clean Ru(0001), reaction Ru(tmm)(CO)3 → Ru(tmm)(CO)2* + CO* (Ru(tmm)(CO)3 = tricarbonyl(trimethylenemethane)ruthenium) at a full inhibitor layer of 1,2-ethanedithiol (bound by ethanedithiol → C2H5S2* + ½ H2; 3.2 per nm²), 1.57 nm² supercell; r2SCAN+rVV10 (remark: not checked against measurements; the inhibitors move aside, over an unknown barrier); reaction energy before product desorption, relative to the separated reactants: -1.23 eV
OH-terminated a-MoO3 (4.1 OH/nm²) as a model for molybdenum native oxide, tetrakis(dimethylamido)hafnium adsorbed on a full inhibitor layer of 3-hexyne (bound by hexyne + H* → C6H11*; 2.7 per nm²), less one molecule per cell,, 1.46 nm² supercell; rev-vdW-DF2//r2SCAN+rVV10 (remark: not checked against measurements; one patch of a glass that a learned potential made); non-dissociative adsorption energy (negative if bound): -0.94 eV
bare cubic TaN(100), distorted versus amorphous SiO2 with 4.1 OH per nm², initial uptake of (cyclopentadienyl)trimethoxohafnium with no inhibitor, under 10 Pa of precursor; transition-state theory on optB88-vdW//r2SCAN+rVV10 (no better than guessing on published processes) (remark: r2SCAN+rVV10 missed its lab check on sticking probabilities; first steps on ideal surfaces, not a film's selectivity; one patch of a glass that a learned potential made; the slab has a lower form; this approach missed its lab check on selectivity; uptake on TaN(100) may be too high); log10 of the uptake rate on TaN(100) over that on SiO2 at 150 °C: 0.0; log10 of the uptake rate on TaN(100) over that on SiO2 at 250 °C: 0.0; log10 of the uptake rate on TaN(100) over that on SiO2 at 350 °C: 0.1
Cu2O(100) with 5.6 bridging OH per nm² (a model of copper's native oxide), carrying the product of O-H* + Ru(dmpd)2 → O-Ru(dmpd)* + Hdmpd, reaction Ru(dmpd)* + H2 → RuH* + Hdmpd, 1.43 nm² supercell, gas pressure 10 Pa; transition-state theory on HSE06-D3(BJ)//r2SCAN+rVV10 (remark: not checked against measurements; a bond of the adsorbed molecule is much longer than in the gas; a spin crossing wasn't calculated; the precursor's own reaction is doubtful; the reference surface relaxed to a lower form); Arrhenius activation energy referenced to the adsorbed state at 250 °C: 0.21 eV; decadic logarithm of the rate coefficient in s⁻¹ for reaction out of the adsorbed state at 250 °C: 11.3; log10 of the forward rate per site in s⁻¹ at 250 °C, ignoring the reverse reaction: 1.1
OH-terminated monoclinic HfO2(-111) (2.3 terminal and 2.3 bridging OH nm⁻²), reaction Ru(tmm)(CO)3 → RuC7H6O3* (in which the surface's O-H bond parts; Ru(tmm)(CO)3 = tricarbonyl(trimethylenemethane)ruthenium) at a full inhibitor layer of (dimethylamino)trimethylsilane (bound by SiMe3(NMe2) + H* → SiC3H9* + C2H7N; 3.1 per nm²), 1.31 nm² supercell, gas pressure 10 Pa; transition-state theory on HSE06-D3(BJ)//r2SCAN+rVV10 (remark: not checked against measurements; a higher saddle may lie on the way; other bonds change too; the product can fall back, so it assumes a further step that takes 1 s; with estimated vibrations); base-10 logarithm of the per-site net rate in s⁻¹ at 150 °C, assuming no competing reactions: -48.3; base-10 logarithm of the per-site net rate in s⁻¹ at 250 °C, assuming no competing reactions: -42.0; base-10 logarithm of the per-site net rate in s⁻¹ at 350 °C, assuming no competing reactions: -37.7
TiN (100), bare, full inhibitor layer of (dimethylamino)dimethyl(octyl)silane (bound by SiMe2(nOct)(NMe2) → SiC12H28N* + ½ H2), 1.78 nm² surface unit cell, packing density 1.1 molecules/nm²; RPBE//r2SCAN+rVV10 (remark: r2SCAN+rVV10 missed its lab check on layers' densities and losses; this layer may not form); reaction energy per molecule, averaged over the layer: 1.94 eV
amorphous Si3N4 with 4.3×10¹⁴ cm⁻² NH2 and 4.3×10¹⁴ cm⁻² NH, reaction [C8H18O3P]* + Mo(CO)6 → [C8H18O3P]Mo(CO)5* + CO at a full inhibitor layer of octylphosphonic acid (bound by OctPO3H2 + NH2* → PC8H18O3* + NH3; 4.3 per nm²), less one molecule per cell,, 1.16 nm² supercell; r2SCAN+rVV10 (remark: one patch of a glass that a learned potential made; the reference layer relaxed to a lower form; the slab has a lower form); QTAIM charge of the reacting O atom at the transition state: -1.49 e; QTAIM charge of the reacting Mo atom at the transition state: 1.43 e; QTAIM charge of the reacting C atom at the transition state: 1.12 e
H-passivated Ge(100)-2×1 with each dimer atom bonded to one H, reaction Ge-H* + MoCl5 → Ge-Cl* + MoHCl4, 1.28 nm² supercell; optB88-vdW//r2SCAN+rVV10 (remark: r2SCAN+rVV10 missed its lab check on barriers; a lower path may exist; an electron probably moves on adsorption); reaction barrier from the adsorbed state: 0.66 eV
a-WO3 with 4.1 OH/nm² (W native oxide model), reaction O-H* + Mo(MeCp)(CO)2(NO) → O-Mo(CO)2(NO)* + MeCpH (Mo(MeCp)(CO)2(NO) = dicarbonyl(methylcyclopentadienyl)(nitrosyl)molybdenum), 1.46 nm² supercell, gas pressure 10 Pa; transition-state theory on rev-vdW-DF2//r2SCAN+rVV10 (remark: this method missed its lab check on sticking probabilities; a lower path may exist; one patch of a glass that a learned potential made); Arrhenius activation energy referenced to the adsorbed state at 250 °C: 0.73 eV; decadic logarithm of the rate coefficient in s⁻¹ for reaction out of the adsorbed state at 250 °C: 5.6; decadic logarithm of the reverse reaction rate constant, k in s⁻¹, at 250 °C: 9.3; log10 of the reactive sticking probability at 250 °C: -6.2
bare W(110), tetrakis(dimethylamido)hafnium adsorbed on a full inhibitor layer of (3-aminopropyl)triethoxysilane (bound by APTES → SiC7H18NO2* + C2H5O*; 1.3 per nm²), 1.48 nm² cell; transition-state theory on optB88-vdW//r2SCAN+rVV10 (remark: not checked against measurements; its electronic state is in doubt; the reference layer relaxed to a lower form; with estimated vibrations); decadic logarithm of the molecular desorption rate constant in s⁻¹ at 150 °C: 9.6; decadic logarithm of the molecular desorption rate constant in s⁻¹ at 250 °C: 11.4; decadic logarithm of the molecular desorption rate constant in s⁻¹ at 350 °C: 12.6
hydroxylated h-La2O3(0001) with 10.0 OH nm⁻², reaction O-H* + MoO2Cl2 → O-MoOCl2(OH)*, 1.20 nm² supercell, gas pressure 10 Pa; transition-state theory on r2SCAN+rVV10 (remark: this method missed its lab check on sticking probabilities; a higher saddle may lie on the way; includes a surface proton's move; other bonds change too; the saddle may be that of another motion; the slab has a lower form; the surface has many forms, and lower ones may exist; with estimated vibrations); log10 of the frequency factor for reaction of the adsorbed molecule in s⁻¹ at 250 °C: 13.5; decadic logarithm of the rate coefficient in s⁻¹ for reaction out of the adsorbed state at 250 °C: 4.4
clean Mo(110), MoCl5 adsorbed on a full inhibitor layer of phenylphosphonic acid (bound by PhPO3H2 → PC6H6O3* + ½ H2; 2.0 per nm²), less one molecule per cell,, 1.54 nm² supercell; optB88-vdW//r2SCAN+rVV10 (remark: not checked against measurements); non-dissociative adsorption energy (negative if bound): -6.58 eV
hydroxylated monoclinic ZrO2(-111) with 4.5 bridging OH nm⁻², reaction Mo(cht)(CO)3 → Mo(cht)(CO)2* + CO (Mo(cht)(CO)3 = tricarbonyl(cycloheptatriene)molybdenum), 1.33 nm² supercell; optB88-vdW//r2SCAN+rVV10 (remark: not checked against measurements); reaction energy before product desorption, relative to the separated reactants: -0.30 eV; E(separated products) − E(separated reactants): -0.03 eV; gaseous product desorption energy: 0.27 eV
AlN(0001), with NH2 on three in four of the top Al atoms and NH3 on the rest, carrying the product of Mo(MeCp)(CO)2(NO) → Mo(MeCp)(CO)(NO)* + CO, H2 adsorbed, 1.00 nm² supercell; transition-state theory on r2SCAN+rVV10 (remark: not checked against measurements; the polar slab has an unscreened field); Arrhenius parameter E_a of molecular desorption at 250 °C: 0.00 eV; log10 of the prefactor of molecular desorption in s⁻¹ at 250 °C: 12.5; decadic logarithm of the molecular desorption rate constant in s⁻¹ at 150 °C: 12.4; decadic logarithm of the molecular desorption rate constant in s⁻¹ at 250 °C: 12.4; decadic logarithm of the molecular desorption rate constant in s⁻¹ at 350 °C: 12.4; decadic logarithm of the molecular desorption rate constant in s⁻¹ at 450 °C: 12.4
bare Mo(110) vs. GaN(0001) with θ(OH) = 0.75 and θ(H2O) = 0.25 per top Ga atom, initial uptake of MoF6 with no inhibitor, under 10 Pa of precursor; transition-state theory on rev-vdW-DF2//r2SCAN+rVV10 (no better than guessing on published processes) (remark: this method missed its lab check on sticking probabilities; first steps on ideal surfaces, not a film's selectivity; the slab has a lower form; this approach missed its lab check on selectivity; uptake on GaN may be too high; uptake on Mo(110) may be too high); decadic logarithm of the uptake rate ratio r(Mo(110))/r(GaN) at 250 °C: 0.0; decadic logarithm of the uptake rate ratio r(Mo(110))/r(GaN) at 400 °C: 0.1; decadic logarithm of the uptake rate ratio r(Mo(110))/r(GaN) at 550 °C: 0.6
methylated amorphous SiO2 (a model of SiOCH), with 2.8 Si-CH3 and 1.4 OH per nm², Si(NCO)4 adsorbed, 1.45 nm² cell, gas at 10 Pa; transition-state theory on HSE06-D3(BJ)//r2SCAN+rVV10 (remark: not checked against measurements; one patch of a glass that a learned potential made; the slab may have a lower form); common logarithm of the fraction of sites occupied by the intact molecule at equilibrium at 250 °C, disregarding reactions: -7.2
disordered RuO2 layer on Ru(0001), with 3.8 OH per nm² (a model of ruthenium's native oxide), reaction O-H* + MoO2Br2 → O-MoO2Br* + HBr, 1.57 nm² cell, gas at 10 Pa; transition-state theory on rev-vdW-DF2//r2SCAN+rVV10 (remark: this method missed its lab check on sticking probabilities; includes a change of the surface's moments; its electronic state is in doubt; one patch of a glass that a learned potential made; the adsorbed molecule has a nearly broken bond; the product isn't quite the equation's); base-10 logarithm of the per-site net rate in s⁻¹ at 150 °C, assuming no competing reactions: 1.9; base-10 logarithm of the per-site net rate in s⁻¹ at 250 °C, assuming no competing reactions: 4.0; base-10 logarithm of the per-site net rate in s⁻¹ at 350 °C, assuming no competing reactions: 4.0; base-10 logarithm of the per-site net rate in s⁻¹ at 450 °C, assuming no competing reactions: 3.8
wurtzite CoO(0001) with 5.7 bridging OH per nm² (a model of cobalt's native oxide), reaction Ru(tmm)(CO)3 → Ru(tmm)(CO)2* + CO (Ru(tmm)(CO)3 = tricarbonyl(trimethylenemethane)ruthenium) at a full inhibitor layer of (dimethylamino)trimethylsilane (bound by SiMe3(NMe2) + H* → SiC3H9* + C2H7N; 2.8 per nm²), 1.40 nm² cell, gas at 10 Pa; transition-state theory on HSE06-D3(BJ)//r2SCAN+rVV10 (remark: not checked against measurements; from a constrained structure, not a true saddle; the final products' energy is unknown; with estimated vibrations); base-10 logarithm of the per-site net rate in s⁻¹ at 150 °C, assuming no competing reactions: -50.2; base-10 logarithm of the per-site net rate in s⁻¹ at 250 °C, assuming no competing reactions: -40.8; base-10 logarithm of the per-site net rate in s⁻¹ at 350 °C, assuming no competing reactions: -34.3
amorphous TiO2 with 4.1 OH per nm², functionalized through O-H* + Ru(dmpd)2 → O-Ru(dmpd)* + Hdmpd, dmpd = dimethylpentadienyl, H2 adsorbed, 1.46 nm² supercell, gas pressure 10 Pa; transition-state theory on HSE06-D3(BJ)//r2SCAN+rVV10 (remark: not checked against measurements; one patch of a glass that a learned potential made; the precursor's own reaction is doubtful); common logarithm of the fraction of sites occupied by the intact molecule at equilibrium at 250 °C, disregarding reactions: -5.9
pristine Si–Co–Si trilayer-terminated CoSi2(111), MoO2Cl2 adsorbed on a full inhibitor layer of butanethiol (bound by BuSH → C4H9S* + H*; 3.6 per nm²), less one molecule per cell,, 1.10 nm² supercell, gas pressure 10 Pa; transition-state theory on optB88-vdW//r2SCAN+rVV10 (remark: not checked against measurements; with estimated vibrations); common logarithm of the fraction of sites occupied by the intact molecule at equilibrium at 400 °C, disregarding reactions: -0.2
bare a-Al2O3, reaction [C6H6N]* + HfCl4 → Cl* + [C6H6N]HfCl3 at a full inhibitor layer of aniline (bound by aniline → C6H6N* + H*; 2.7 per nm²), 1.11 nm² supercell, gas pressure 10 Pa; transition-state theory on r2SCAN+rVV10 (remark: not checked against measurements; from a constrained structure, not a true saddle; one patch of a glass that a learned potential made; the products lie above the transition state; with estimated vibrations); base-10 logarithm of the per-site net rate in s⁻¹ at 150 °C, assuming no competing reactions: 1.8; base-10 logarithm of the per-site net rate in s⁻¹ at 250 °C, assuming no competing reactions: 2.5; base-10 logarithm of the per-site net rate in s⁻¹ at 350 °C, assuming no competing reactions: 2.3
clean Cu(111), reaction Ru(EtCp)(dmpd) → Ru(dmpd)* + EtCp* (Ru(EtCp)(dmpd) = (2,4-dimethylpentadienyl)(ethylcyclopentadienyl)ruthenium) at a full inhibitor layer of 3-hexyne (bound by hexyne → C6H9* + ½ H2; 2.7 per nm²), 1.48 nm² supercell; r2SCAN+rVV10 (remark: not checked against measurements; a surface atom is drawn up, over an unknown barrier; from a constrained structure, not a true saddle); ΔE‡ relative to the separated reactants: 3.00 eV; reaction barrier from the adsorbed state: 3.65 eV; shift of the transition-state energy by the inhibitor, inhibited less uninhibited surface, each at its best site: 2.97 eV
Si(100)-(2×1) with one Si–NH2 and one Si–H per dimer and all Si–NH2 sites along the same edge of the row, reaction N-H* + Hf(MeCp)2Me(OMe) → N-Hf(MeCp)2(OMe)* + CH4 (Hf(MeCp)2Me(OMe) = methoxo(methyl)bis(methylcyclopentadienyl)hafnium), 1.18 nm² supercell, gas pressure 10 Pa; transition-state theory on rev-vdW-DF2//r2SCAN+rVV10 (remark: this method missed its lab check on sticking probabilities); decadic logarithm of the reverse reaction rate constant, k in s⁻¹, at 250 °C: -7.3; log10 of the reactive sticking probability at 250 °C: -11.4
amorphous Si2N2O (1.7 NH2/nm², 3.4 OH/nm², 3.4 NH/nm²), reaction O-H* + RuCp2 → O-Ru(C5H5)* + CpH (RuCp2 = bis(cyclopentadienyl)ruthenium), 1.18 nm² supercell; HSE06-D3(BJ)//r2SCAN+rVV10 (remark: r2SCAN+rVV10 missed its lab check on barriers; its edge-sharing tetrahedra may be unusually reactive; one patch of a glass that a learned potential made; the slab has a lower form); reaction barrier from the adsorbed state: 2.50 eV; ΔE‡ relative to the separated reactants: 1.65 eV